Computed values

Formula; Space group; System; Method; Remark; Result
La3PSe2; C2/m; -; HSE06; -; density of states N(E) averaged over approximately EF ± 0.4 eV 0.361 states/eV per atom
Al₃RuNb₈C₄; Imm2, No. 44; -; HSE06; -; density of states N(E) averaged over approximately EF ± 0.4 eV 0.294 states/eV per atom
AlNb₄C₃ MAX phase; -; substitutional phosphorus on the carbon site (site 1 of 2), 4.17% P substitution; HISS; -; density of states N(E) averaged over approximately EF ± 0.4 eV 0.265 states/eV per atom
PtNi3; P63/mmc; Li substituting for Ni, 1 in 18; HSE06; doubtful: the cells may be in different spin or electronic states, so their differences needn't come from the stated change; "density of states N(E) averaged over approximately EF ± 0.4 eV 0.307 states/eV per atom; DOS spin polarization near EF -40.71 %; net spin magnetisation per cell 18.27 Bohr magnetons; max. atomic spin moment ms 1.147 Bohr magnetons"
CrNb₂; I4/mmm, No. 139; neutral chromium vacancy defect, supercell of 27 atoms; HSE06; -; density of states N(E) averaged over approximately EF ± 0.4 eV 0.702 states/eV per atom
CrTiC₂; P6₃/mmc, No. 194; neutral carbon vacancy defect, supercell of 32 atoms; MS1; -; density of states N(E) averaged over approximately EF ± 0.4 eV 0.355 states/eV per atom
V₂Ta₄Si₅; C2/c, No. 15; substitutional arsenic on the silicon site (next to 3 Si, 5 Ta and 2 V), 1 in every 20 substituted; HSE06; -; density of states N(E) averaged over approximately EF ± 0.4 eV 0.422 states/eV per atom
Ni₃Ca₂As₄; P4mm, No. 99; substitutional lead on the arsenic site (5-fold site), 1 in every 16 substituted; LDA; -; density of states N(E) averaged over approximately EF ± 0.4 eV 0.525 states/eV per atom